DFT results

YScMg6 (space group P4/mmm); PET-MAD-S 1.6 (machine-learned potential); lowest zone-center optical phonon frequency (negative if imaginary): 123.2 cm^-1
Ag2Ta5W (space group P-4m2, tetragonal); MACE-MPA-0 (machine-learned potential); lowest zone-center optical phonon frequency (negative if imaginary): 49.60 cm^-1
Sn4Ni2Ag (space group R-3m, rhombohedral); PET-OMat-S (machine-learned potential); lowest zone-center optical phonon frequency (negative if imaginary): 60.09 cm^-1
zinc tin trioxide (space group P4/mbm, tetragonal); MACE-MPA-0 (machine-learned potential); lowest zone-center optical phonon frequency (negative if imaginary): -175.4 cm^-1
Al4InNAs4 (space group R3m, rhombohedral); PET-OMat-S (machine-learned potential); lowest zone-center optical phonon frequency (negative if imaginary): 23.80 cm^-1
VNb2TaN4 (space group Pmm2, orthorhombic); PET-MAD-S 1.6 (machine-learned potential); lowest zone-center optical phonon frequency (negative if imaginary): 176.0 cm^-1
CuNpSbO (space group P4/nmm, tetragonal); MACE-MPA-0 (machine-learned potential); lowest zone-center optical phonon frequency (negative if imaginary): 58.12 cm^-1
SnCuCo2 (space group Fm-3m, cubic); DFT-LDA; lowest zone-center optical phonon frequency (negative if imaginary): 196.8 cm^-1
IrKCs2O6 (space group Fm-3m, cubic); DFT-LDA; lowest zone-center optical phonon frequency (negative if imaginary): 72.65 cm^-1
C4HAs5 (space group P21/c); rVV10; lowest zone-center optical phonon frequency (negative if imaginary): 40.55 cm^-1
Na6PO5Br (space group F-43m); SG4; lowest zone-center optical phonon frequency (negative if imaginary): -29.60 cm^-1
HgAg2GeS2Se2 (space group Fmm2, orthorhombic); MACE-MPA-0+D3(BJ) (machine-learned potential); lowest zone-center optical phonon frequency (negative if imaginary): 14.52 cm^-1
Cu2AgSbTe4 (space group I-42m, tetragonal); SevenNet-l3i5 (machine-learned potential); lowest zone-center optical phonon frequency (negative if imaginary): 29.21 cm^-1
MnFe5PtNi (space group Amm2); MACE-MPA-0 (machine-learned potential); lowest zone-center optical phonon frequency (negative if imaginary): 103.8 cm^-1
Li5HCl4 (space group I4/mmm); PET-MAD-S 1.6 (machine-learned potential); lowest zone-center optical phonon frequency (negative if imaginary): -230.0 cm^-1
Cs3VO4 (space group Imm2); PET-MAD-S 1.6+D3(BJ) (machine-learned potential); lowest zone-center optical phonon frequency (negative if imaginary): 47.61 cm^-1